First-principles data

| Compound | Symmetry | Case | Method | Surface energy [J/m2] |
|---|---|---|---|---|
| (10-10) IrBaO3 surface | P6_3mc, no. 186 | 9.9 Å film | DFT-PBEsol | 0.48 |